First-principles data

optB86b-vdW gives monolayer InSe on a polar monolayer of α-In2Se3-type Ga2Te3 (1×1 on 1×1 cells, the polar layer strained to fit, the polar layer's dipole towards InSe, which lies on its fourfold side) (remark: not checked against measurements; rough, as the gap is nearly or fully closed) a conduction band offset (InSe's edge minus the polar layer's) of 0.016 eV and a conduction band edge of InSe relative to the vacuum below the polar layer of -5.016 eV.